When the Ni₂Pd₁₆B₃(010) surface (C2/m, monoclinic) is calculated with r²SCAN, the work function is 4.48 eV.
When the chromium arsenide(10-10) surface (P6₃/mmc, hexagonal) is calculated with r²SCAN, the work function is 5.29 eV.
When the (111) surface of V6RuTl (Pm-3) is calculated with r²SCAN, the work function is 3.98 eV.
When the Li₃In₃Sn₅(21-30) surface (P6₃mc, hexagonal) is calculated with r2SCAN+rVV10, the work function is 4.34 eV.
When the NaMn₄N₄(100) surface (I4/m, tetragonal) is calculated with r²SCAN, the work function is 4.52 eV.
When the Mn₃IrSi(110) surface (P2₁3, cubic) is calculated with r²SCAN, the work function is 4.08 eV.
We ran r²SCAN on the NiZnP₂(01-12) surface (P-3m1, trigonal) (spin polarization neglected) and found that its work function is 4.76 eV.
When the (10-11) surface of Sc3Ru4Zn5 (P-3m1) is calculated with r²SCAN, the work function is 3.72 eV.
We ran r2SCAN+rVV10 on the NiAs-type chromium(II) selenide(10-10) surface and found that its work function is 4.80 eV.
When the CaLa₂Fe₃Ru₃Si₆(001) surface (I-4m2, tetragonal) is calculated with r²SCAN, the work function is 2.04 eV.
When the GdFe₃B₂(10-11) surface (P6/mmm, hexagonal) is calculated with r²SCAN, the work function is 3.73 eV.
We ran r²SCAN on the Cr₃BC(130) surface (Cmcm, orthorhombic) and found that its work function is 4.98 eV.
When the Pd₆S(11-23) surface (P-31c, trigonal) is calculated with r²SCAN, the work function is 4.95 eV.
When the iron digermanide(210) surface (Fm-3m, cubic) is calculated with r²SCAN, the work function is 4.68 eV.
We ran r²SCAN on the (110) surface of La3Rh3Sb4 (I-43d) and found that its work function is 3.92 eV.
When the (0001) surface of CdPb2As2 (R-3m) is calculated with r2SCAN+rVV10, the work function is 3.46 eV.
We ran r²SCAN on the Mn₄Zn₃Ga(211) surface (Im-3m, cubic) and found that its work function is 4.37 eV.
We ran r²SCAN on the CaNi₂(11-22) surface (P6/mmm, hexagonal) (spin polarization neglected) and found that its work function is 3.30 eV.
When the RuSb₂O₆(001) surface (P4₂/mnm, tetragonal) is calculated with r²SCAN, the work function is 4.63 eV.
When the Co₅Si₃(10-11) surface (P6₃/mcm, hexagonal) is calculated with r²SCAN, the work function is 4.75 eV.
When the Sc₂VFe₃(11-22) surface (P6₃/mmc, hexagonal) is calculated with r²SCAN, the work function is 3.68 eV.
We ran r2SCAN+rVV10 on the Th₄AuAs₃(01-15) surface (R-3m, rhombohedral) and found that its work function is 3.10 eV.
When the SrCu₄As₂(10-14) surface (R-3m, rhombohedral) is calculated with r²SCAN, the work function is 3.75 eV.
When the Ni₄AlSi₃(0001) surface (P-6m2, hexagonal) (spin polarization neglected) is calculated with r²SCAN, the work function is 5.21 eV.